corundum-type V₂O₃ (R3̄c, #167) | PBEsol+SOC | net magnetic moment: 0.48 μB/atom
intermetallic Fe₂Pt₃Co (C2/m, #12) | DFT (LDA) | net magnetic moment: 1.47 μB/atom
intermetallic Li₃CeBi₂ (P3̄m1, #164), biaxially strained by -1.5% in the (101̄0) plane | DFT (LDA) | net magnetic moment: 0.16 μB/atom
CoPd5 (P-62m) | DFT-r2SCAN | net magnetic moment: 0.65 μB/atom
intermetallic Fe₅Ga (Cmmm, #65), biaxially strained by +0.8% in the (001) plane | DFT-HSE06 | net magnetic moment: 2.38 μB/atom
rhombohedral LaFeO3 (R-3c), -3% uniaxial strain along [0001], other dimensions held | r2SCAN-L | net magnetic moment: 0.76 μB/atom; vs experiment: unstrained LaFeO3 (orthorhombic perovskite, Pnma): saturation moment per atom = 0.0088 μB (single crystal, in a saturating field, weak ferromagnetic moment of canted antiferromagnet, bulk)
intermetallic W₃Fe₅ (P4/mmm, #123), under an applied pressure of 3 GPa | LDA (VWN) | net magnetic moment: 1.11 μB/atom
chromium aluminum hydride CrAlH₆ (R3̄, #148) | AK13 | net magnetic moment: 0.38 μB/atom
CrW₂CN₂ (C2, #5), under an applied pressure of 5 GPa | DFT-HSE06 | net magnetic moment: 0.33 μB/atom
intermetallic LaMnCo₂ (R3̄m, #166) | optPBE-vdW | net magnetic moment: 0.87 μB/atom
NiCN2 (R-3m) | DFT-HSE06 | net magnetic moment: 0.00 μB/atom
MnPbSeTe (Pmn2₁, #31) | rSCAN (remark: not the ground state) | net magnetic moment: 1.25 μB/atom